Computed values

1. reaction Cu(acac)2* → Cu(acac)* + acac* on Al-terminated θ-CuAl2(001) precovered with 1.1 acac per nm², 1.83 nm² cell, acac: acetylacetonate: optB88-vdW//rev-vdW-DF2 (remark: the same calculation in rev-vdW-DF2 missed its lab check on clean surfaces' barriers; it may split as it lands; the barrier may be far too high, as the path may not begin at the reactant's lowest pose; the surface itself rearranges) activation energy (E_a) relative to the adsorbed reactant state 1.28 eV
2. amorphous oxide with a metal composition of In:Ga:Zn = 1:1:4, Ga atom (bonded to 4 O at 1.81 to 1.87 Å) (the lower in coupling of 2 such), defect-free quenched configuration #3: LAK on r2SCAN geometries (remark: such values missed their lab check; a learned potential made the glass) nuclear quadrupole coupling constant C_Q of ⁷¹Ga -10.9 MHz
3. the aqueous cleavage of the Si-Si bond of SiH2(OH)-SiH2BH3⁻ (a cluster model of boron-doped silicon) by F⁻, 3 further explicit waters, etchant at 1 mol/L, associative path: ωB97M-V/SMD//B3LYP-D4 (remark: this method missed its lab check; continuum solvation is poor at so high a charge) ΔG‡(25 °C, largest rise from reactants or any earlier minimum) 126.2 kJ mol⁻¹, log10 of the reaction rate per bond in 1/s from the Eyring equation at 25 °C with 1 M etchant -9.3, Eyring log(k_2/M⁻¹ s⁻¹) per bond at 25 °C and infinite dilution -9.3
4. aqueous [CoF₂(H₂O)₄]⁺ ion, singlet octahedral complex: B3LYP-D4/C-PCM with no outer waters harmonic wavenumber of the highest-frequency mode 3772 cm-1
5. isolated neutral Mg–Ge atom pair, in the lowest electronic state located: scalar-relativistic r2SCAN energy of the next electron configuration found above the lowest at 0.7 Å separation 0.72 eV, energy of the next electron configuration found above the lowest at 0.8 Å separation 0.17 eV, energy of the next electron configuration found above the lowest at 0.9 Å separation 0.17 eV, energy of the next electron configuration found above the lowest at 1 Å separation 0.40 eV, energy of the next electron configuration found above the lowest at 1.1 Å separation 0.58 eV, energy of the next electron configuration found above the lowest at 1.2 Å separation 0.70 eV
6. gas-phase reaction LaHCl2 → LaCl2 + H: ωB97M-V//PBE0-D3(BJ) (remark: not checked against measurements) reaction enthalpy for bond cleavage at 298 K 298.7 kJ mol⁻¹, G(products) − G(reactants) at 298 K and 1 bar 269 kJ mol⁻¹, G(products) − G(reactants) at 500 K and 1 bar 249 kJ mol⁻¹, G(products) − G(reactants) at 700 K and 1 bar 228 kJ mol⁻¹
7. a-SiO₂ with an OH site density of 4.1 sites/nm², reaction [C5H15N2Si]* + Ru(tmm)(CO)3 → [C5H15N2Si]Ru(tmm)(CO)2* + CO (Ru(tmm)(CO)3 = tricarbonyl(trimethylenemethane)ruthenium) at a full inhibitor layer of tris(dimethylamino)(methyl)silane (bound by SiMe(NMe2)3 + H* → SiC5H15N2* + C2H7N; 1.4 per nm²), less one molecule per cell,, lateral cell area 1.45 nm², under 10 Pa of gas: transition-state theory on optB88-vdW//r2SCAN+rVV10 (remark: not checked against measurements; an unconfirmed saddle; one patch of a glass that a learned potential made; the slab has a lower form; with estimated vibrations) log10 of the first-order rate constant for reaction of the adsorbed species, in s⁻¹, at 250 °C -11.1
8. short-circuited Ru(0001)/Hf₀.₅Zr₀.₅O₂(111)/Ru(0001) capacitor with a polar Pca2_1 film, 8 cation planes thick, ordered alloy, hcp Ru strained to fit the film, abrupt single-domain model, polarization counted from cubic fluorite, planes counted from the interface that the polarization points away from: r2SCAN+rVV10 (remark: not checked against measurements) g(E_F) for cation layer 1 0.092 per eV per cation, g(E_F) for cation layer 2 0.0054 per eV per cation, g(E_F) for cation layer 3 0.00025 per eV per cation, g(E_F) for cation layer 4 1.7e-05 per eV per cation, g(E_F) for cation layer 5 1.5e-05 per eV per cation, g(E_F) for cation layer 6 0.00034 per eV per cation
9. clean W(110), reaction Hf(MeCp)2Me(OMe) → Hf(MeCp)2(OMe)* + Me* (Hf(MeCp)2Me(OMe) = methoxo(methyl)bis(methylcyclopentadienyl)hafnium) at a full inhibitor layer of pyridine (bound by pyridine → C5H4N* + ½ H2; 4.7 per nm²), less one molecule per cell,, lateral cell area 1.48 nm², under 10 Pa of gas: transition-state theory on rev-vdW-DF2//r2SCAN+rVV10 (remark: not checked against measurements; a product has no bond to the surface, and might desorb; the product can fall back, so it assumes a further step that takes 1 s; with estimated vibrations) base-10 logarithm of the per-site net rate in s⁻¹ at 150 °C, assuming no competing reactions -18.0, base-10 logarithm of the per-site net rate in s⁻¹ at 250 °C, assuming no competing reactions -17.2, base-10 logarithm of the per-site net rate in s⁻¹ at 350 °C, assuming no competing reactions -17.2
10. MeSO3H adsorbed on Si0.5Ge0.5(100)-(2×1), with one H on each dimer atom, molecular adsorbate, areal density 0.82 nm⁻²: RPBE-D3//r2SCAN+rVV10 (remark: not checked against measurements; one random arrangement of the alloy) E_ads (negative for stable adsorption) -0.41 eV
11. NH₂/NH-terminated β-Si₃N₄(0001) with 6.0 NH₂ nm⁻² and 6.0 NH nm⁻², F atom (bonded to Ta; accepting an H bond from N; one of 5 alike) of intact adsorbed TaF5, 0.67 nm⁻² coverage: r2SCAN ΔSCF on r2SCAN+rVV10 geometries (remark: its lab check passed, but had no case like this) F 1s XPS peak position on a binding-energy scale zeroed at the adsorbate-free surface's vacuum level and calibrated with one measured line 689.63 eV
12. gas-phase dissociation SbMe2 → SbMe + CH3: CCSD(T)//ωB97X-D3(BJ) (remark: not checked against measurements) bond dissociation energy D_0 2.21 eV
13. wurtzite AlN with Zn on 16.7% of the cation sites and Hf on 16.7% of the cation sites, (0001) film at -3% biaxial strain, one quasi-random Al32Zn8Hf8N48 cell: r²SCAN (remark: not checked against measurements) a-axis length 3.122 angstrom, unit-cell dimension along the c axis 5.195 angstrom
14. TaN (P6̄2m), diffusion of interstitial oxygen, kick-out path with O replacing lattice N, fastest axis [001], H₂O and H₂ partial pressures of 1 bar each, dilute limit, compound formation neglected: RPBE + harmonic transition-state theory on rescaled r2SCAN geometries and vibrations (remark: not checked against measurements; a lower path may have been missed) log₁₀[Φ/(atoms m⁻¹ s⁻¹)] at 100 °C -46.5, log₁₀[Φ/(atoms m⁻¹ s⁻¹)] at 400 °C -16.5, log₁₀[Φ/(atoms m⁻¹ s⁻¹)] at 800 °C -2.4
15. gaseous CF3NF2⁻, doublet, much stretched, anion of: pentafluoromethylamine: ωB97X-D3(BJ) Hirshfeld spin population on the C atom 0.03, Hirshfeld spin population on the N atom 0.55
16. CHC on O-precovered Mo(110) (6.2 O/nm²), surface cell area 1.12 nm²: rev-vdW-DF2 nearest-neighbour C_ads–Mo_surf distance 1.97 angstrom, d(C–C) in the adsorbate 1.39 angstrom, length of the C–H bond in the adsorbed state 1.10 angstrom
17. amorphous oxide with a metal composition of In:Ga:Zn = 1:1:2, Ga atom (bonded to 6 O; 3.61 Å from the defect) at an O vacancy (charge +2; the missing O was bonded to 1 In, 1 Ga and 2 Zn; nearest metals Zn at 2.4 Å, In at 2.4 Å, Zn at 2.6 Å, Ga at 2.8 Å and Ga at 3.6 Å): r²SCAN (remark: not checked against measurements; a learned potential made the glass; includes a lasting rearrangement of the glass; without the cell's charged background, about 0.2 eV higher per unit of positive charge; with the core hole its sign may differ) Ga 1s binding energy shift in the initial-state approximation, relative to the Ga mean in the pristine film -0.30 eV, initial-state Ga 1s core-level binding energy shift relative to the same atom in the defect-free structure 0.45 eV
18. defective monoclinic ZrO₂ (P21/c) containing non-charge-compensated O vacancies, 1.56% of O sites, in-plane lattice fixed to that of the (001)-oriented polar phase under +2% biaxial strain, own lowest-energy orientation, Zr₃₂O₆₃ supercell: r2SCAN+rVV10 ρ 5.778 g/cm^3, effective polar phonon frequency ω_eff 354 cm-1
19. gaseous WO3, 10 Pa in 100 Pa of N2: unimolecular rate theory on CCSD(T)//PBE0-D3(BJ) (remark: the same calculation in ωB97M-V missed its lab check on main-group rates; the fastest channel needs a change of spin, so may be far slower) log10 of the upper limit to the total single-step unimolecular decomposition rate in s⁻¹ at 100 °C -66.4, log10 of the upper limit to the total single-step unimolecular decomposition rate in s⁻¹ at 200 °C -49.6, log10 of the upper limit to the total single-step unimolecular decomposition rate in s⁻¹ at 300 °C -38.8, log10 of the upper limit to the total single-step unimolecular decomposition rate in s⁻¹ at 400 °C -31.2
20. ZnGaInO₄ (P2/m), gallium interstitial (Gaᵢ), row-ordered Ga/Zn, charge state +3: r²SCAN (remark: metastable, as the same atoms form a lower defect) Bader charge of one In atom 3.5 Å from the defect center 1.85 e, Bader charge of one In atom 4.0 Å from the defect center 1.93 e
21. H_O (one H on an O site) in amorphous Ga₂O₃, sample size 24 (sites that can act as electron traps), Fermi level at E_C: DD-PBE0 (remark: a learned potential made the glass; not checked against measurements) site fraction with stable q = -1 92 %, site fraction with stable q = +1 8 %
22. gas-phase conversion of IrCl₃ to Ir(SiH₃)Cl₂ via silylation by Si₂H₆ with release of SiH₃Cl: r2SCAN-D4//ωB97X-D3(BJ) (remark: not checked against measurements; strong spin-orbit coupling is left out) enthalpic barrier at 298 K from infinitely separated reactants along the triplet reaction path -58.0 kJ mol⁻¹
23. gaseous SiCl2(NH2), name: amidodichlorosilicon: binary-encounter-Bethe (BEB) theory on Hartree-Fock orbitals with an ωB97M-V threshold (remark: not checked against measurements) total ionization cross section at an incident electron energy of 70 eV 11.5 Å², total ionization cross section at an incident electron energy of 100 eV 11.0 Å², total ionization cross section at an incident electron energy of 200 eV 8.55 Å², total ionization cross section at an incident electron energy of 500 eV 4.92 Å², total ionization cross section at an incident electron energy of 1000 eV 2.95 Å²
24. silicon (100) surface in the 2×1 reconstruction with one fluorine atom at each end of every dimer, etch step (*Si)2(*SiF)Si• + FNO(g) → (*Si)2(*SiF)SiF + NO(g) (the dangling bond taking F from FNO), 1.18 nm² surface cell: HSE06-D3(BJ)//r2SCAN+rVV10 (remark: not checked against measurements; other bonds change too) relative energy of the separated products (separated reactants = 0) -2.88 eV, adsorbed product complex energy with respect to the isolated reactants -3.80 eV, energy required to desorb the volatile reaction product 0.91 eV